HCN(ads) → CN(ads) + H(ads) on CoSi(100) with mixed Co/Si termination by optB88-vdW//rev-vdW-DF2 (remark: the same calculation in rev-vdW-DF2 missed its lab check) -> activation barrier from the adsorbed reactant 0.67 eV, energy of the transition state relative to the gas-phase reactant -0.53 eV
reaction tmm* → CH2C(CH)CH2* + H* on Mo/N-terminated β-Mo2N(001), tmm: trimethylenemethane by RPBE//rev-vdW-DF2 (remark: the program warned about an electronic state) -> activation barrier from the adsorbed reactant 0.67 eV
elementary step PH* → H* + P* on the Ni-terminated (100) surface of δ-phase Ni2Si in the b < a < c axis setting by rev-vdW-DF2 (remark: this method missed its lab check) -> activation barrier from the adsorbed reactant 0.10 eV
ZnF* + * → Zn* + F* on Ru(0001), with * a surface site by optB88-vdW//rev-vdW-DF2 (remark: the same calculation in rev-vdW-DF2 missed its lab check) -> activation barrier from the adsorbed reactant 0.33 eV
the reaction SiH2Cl* → SiHCl* + H* on Si-terminated tetragonal WSi2(112) by optB88-vdW//rev-vdW-DF2 (remark: the same calculation in rev-vdW-DF2 missed its lab check) -> activation barrier from the adsorbed reactant 0.57 eV
elementary step SiCl3F* + * → SiCl2F* + Cl* on TaSi2(10-12) with Si termination by RPBE//rev-vdW-DF2 (remark: the reactant is unbound in this method, so this means little) -> activation barrier from the adsorbed reactant 0.76 eV
MoO2Br* → MoOBr* + O* on the Si-terminated tetragonal MoSi2(112) surface by RPBE//rev-vdW-DF2 (remark: the surface itself rearranges) -> activation barrier from the adsorbed reactant 1.12 eV
bond scission of adsorbed CCCHCHCHCHCHO that gives CHCHCHCHCHCC* and O* on copper (111) by rev-vdW-DF2 (remark: this method missed its lab check) -> activation barrier from the adsorbed reactant 1.79 eV
the reaction SiCl2F2* → SiClF2* + Cl* on Si-terminated MnP-type RhSi(011) (axes b < a < c) by r2SCAN+rVV10//rev-vdW-DF2 (remark: the same calculation in rev-vdW-DF2 missed its lab check) -> activation barrier from the adsorbed reactant 0.82 eV, energy of the transition state relative to the gas-phase reactant 0.37 eV
bond scission of adsorbed CH2CH(CH2)O that gives CH2CH(CH)O* and H* on iridium (111) by r2SCAN+rVV10//rev-vdW-DF2 (remark: the same calculation in rev-vdW-DF2 missed its lab check) -> activation barrier from the adsorbed reactant 0.80 eV
reaction (MeCp)* → cyclo[C(CH2)CHCHCHCH]* + H* on Rh(211) by optB88-vdW//rev-vdW-DF2 (remark: the same calculation in rev-vdW-DF2 missed its lab check) -> activation barrier from the adsorbed reactant 0.50 eV
elementary step CH2CHCHC* + * → CHCHCHC* + H* on CoSi2(111) with Si termination by optB88-vdW//rev-vdW-DF2 (remark: the same calculation in rev-vdW-DF2 missed its lab check) -> activation barrier from the adsorbed reactant 0.61 eV
the reaction AlH(acac)* → AlH* + acac* on Al/Ni-terminated NiAl(110), acac: acetylacetonate by RPBE//rev-vdW-DF2 -> activation barrier from the adsorbed reactant 1.76 eV
surface reaction BH2OH_ads → BH2_ads + OH_ads over Mo(111) by rev-vdW-DF2 (remark: this method missed its lab check) -> activation barrier from the adsorbed reactant 0.34 eV, energy of the transition state relative to the gas-phase reactant -1.57 eV
reaction CH2C* → CH2* + C* on N-terminated ε-TaN(10-11) by RPBE//rev-vdW-DF2 -> activation barrier from the adsorbed reactant 2.09 eV
SiI2(ads) → SiI(ads) + I(ads) on Si-terminated PtSi(011) (axes b < a < c) by RPBE//rev-vdW-DF2 (remark: the top lies below the separated reactants or products) -> activation barrier from the adsorbed reactant -0.02 eV, energy of the transition state relative to the gas-phase reactant -1.38 eV
the reaction Ti(NH3)F* → Ti(NH3)* + F* on N/Ti-terminated TiN(100) by r2SCAN+rVV10//rev-vdW-DF2 (remark: the same calculation in rev-vdW-DF2 missed its lab check; the top lies below the separated reactants or products) -> activation barrier from the adsorbed reactant 0.81 eV
acetylacetonate transfer from adsorbed Al(N(CH3)2)(acac) to the Al/Co-terminated CoAl(110) surface leaving adsorbed Al(N(CH3)2), acac: acetylacetonate by rev-vdW-DF2 (remark: this method missed its lab check; DFT didn't follow the whole path) -> activation barrier from the adsorbed reactant 0.97 eV
reaction Ti(N(CH3)2)3* → Ti(N(CH3)2)2* + N(CH3)2* on Al-terminated γ-TiAl(110) by optB88-vdW//rev-vdW-DF2 (remark: the same calculation in rev-vdW-DF2 missed its lab check; the program warned about an electronic state) -> activation barrier from the adsorbed reactant 1.03 eV
decomposition of surface-bound CH2CH to surface-bound CH2 and CH on aluminum-terminated Al3Ti(110) by rev-vdW-DF2 (remark: this method missed its lab check) -> activation barrier from the adsorbed reactant 0.91 eV
the reaction SiH2Cl* → SiHCl* + H* on Si-terminated C54-TiSi2(111) by RPBE//rev-vdW-DF2 -> activation barrier from the adsorbed reactant 0.13 eV
the reaction cyclo[C(CH2CH3)(SiCl)CHCHCHCH]* → cyclo[C(CH2CH3)(Si)CHCHCHCH]* + Cl* on Ni/Si-terminated NiSi(010) (axes b < a < c) by optB88-vdW//rev-vdW-DF2 (remark: the same calculation in rev-vdW-DF2 missed its lab check) -> activation barrier from the adsorbed reactant 0.33 eV
reaction SiCH3* → CH3* + Si* on Si-terminated TiSi(210) (axes b < c < a) by RPBE//rev-vdW-DF2 -> activation barrier from the adsorbed reactant 0.92 eV
the reaction RhCl3* → RhCl2* + Cl* on Al/Rh-terminated RhAl(110) by r2SCAN+rVV10//rev-vdW-DF2 (remark: the same calculation in rev-vdW-DF2 missed its lab check; it probably has a faster way to split) -> activation barrier from the adsorbed reactant 0.24 eV, energy of the transition state relative to the gas-phase reactant -4.73 eV
dissociation of adsorbed P2 into 2 P adatoms on the Si-terminated NbSi2(10-12) surface by optB88-vdW//rev-vdW-DF2 (remark: the same calculation in rev-vdW-DF2 missed its lab check; the surface itself rearranges) -> activation barrier from the adsorbed reactant 0.73 eV
the reaction AlH3(N(CH3)3)* → AlH3* + N(CH3)3* on Al/Ir-terminated IrAl(110) by r2SCAN+rVV10//rev-vdW-DF2 (remark: the same calculation in rev-vdW-DF2 missed its lab check; it probably has a faster way to split) -> activation barrier from the adsorbed reactant 1.00 eV, energy of the transition state relative to the gas-phase reactant -3.23 eV
the reaction SiCl2CH3* → SiClCH3* + Cl* on Si-terminated IrSi(011) (axes b < a < c) by rev-vdW-DF2 (remark: this method missed its lab check) -> activation barrier from the adsorbed reactant 0.02 eV
bond scission of adsorbed BOH that gives OH* and B* on tungsten (110) by r2SCAN+rVV10//rev-vdW-DF2 (remark: the same calculation in rev-vdW-DF2 missed its lab check) -> activation barrier from the adsorbed reactant 1.23 eV
surface reaction Al(CH3)2_ads → Al(CH3)_ads + CH3_ads over Ni(111) by r2SCAN+rVV10//rev-vdW-DF2 (remark: the same calculation in rev-vdW-DF2 missed its lab check) -> activation barrier from the adsorbed reactant 0.02 eV
the reaction CO2* → CO* + O* on Al-terminated RuAl(100) by r2SCAN+rVV10//rev-vdW-DF2 (remark: the same calculation in rev-vdW-DF2 missed its lab check) -> activation barrier from the adsorbed reactant 1.18 eV, energy of the transition state relative to the gas-phase reactant -0.60 eV
the reaction NiCp(NO)* → Ni(cyclo[CCHCHCHCH])(NO)* + H* on Si-terminated NiSi2(111) by optB88-vdW//rev-vdW-DF2 (remark: the same calculation in rev-vdW-DF2 missed its lab check; the barrier may be too low, as DFT didn't follow the whole path) -> activation barrier from the adsorbed reactant 1.31 eV, energy of the transition state relative to the gas-phase reactant -0.40 eV
bond scission of adsorbed SiHCl that gives SiCl* and H* on cobalt (0001) by r2SCAN+rVV10//rev-vdW-DF2 (remark: the same calculation in rev-vdW-DF2 missed its lab check; the path may rise further; only an estimate, as no saddle converged; further bonds break past the saddle) -> activation barrier from the adsorbed reactant 0.31 eV